- NiAgCuAl4 [Pm]: r²SCAN density of states N(E) averaged over approximately E_F ± 0.4 eV 0.331 states/eV per atom
- ZrTiCu intermetallic [#129]: HISS density of states N(E) averaged over approximately E_F ± 0.4 eV 0.421 states/eV per atom
- TiTaMo2Co12 intermetallic [#187]: r²SCAN density of states N(E) averaged over approximately E_F ± 0.4 eV 0.861 states/eV per atom
- Hf6GaBi2 [P-62m], neutral Bi vacancy, 27-atom cell: r²SCAN density of states N(E) averaged over approximately E_F ± 0.4 eV 0.563 states/eV per atom
- MgLa2CBi [#123], neutral antisite C on the Bi sublattice, 40-atom cell: SCAN+rVV10 (remark: doubtful) density of states N(E) averaged over approximately E_F ± 0.4 eV 0.389 states/eV per atom
- Ru5Co2 intermetallic [#166], Ni on the Ru site (site 3 of 3), 5% Ni: r²SCAN density of states N(E) averaged over approximately E_F ± 0.4 eV 1.034 states/eV per atom, electron spin polarization in an energy window around E_F -17.00 %, total spin magnetic moment of the cell 16.41 μB, largest atomic spin magnetic moment 1.931 μB
- molybdenum vanadium sulfide MoVS4, I on the S site (next to 2 Mo and 1 V) in a sheet, 1 in 24: HSE06 density of states N(E) averaged over approximately E_F ± 0.4 eV 0.244 states/eV per atom
- MoNi8 [I4/mmm]: GGA-PBEsol density of states N(E) averaged over approximately E_F ± 0.4 eV 1.261 states/eV per atom
- UNi4Zn [F-43m]: r²SCAN density of states N(E) averaged over approximately E_F ± 0.4 eV 1.185 states/eV per atom
- ScTaRuIr intermetallic [#216], neutral vacant Ta site, 32-atom cell: OFR2 density of states N(E) averaged over approximately E_F ± 0.4 eV 0.657 states/eV per atom
- CaMgIn intermetallic [#129]: HSE06 density of states N(E) averaged over approximately E_F ± 0.4 eV 0.387 states/eV per atom
- hafnium platinum antimonide Hf2Pt9Sb [#123], Sc on the Hf site, 1 in 4: r²SCAN density of states N(E) averaged over approximately E_F ± 0.4 eV 0.348 states/eV per atom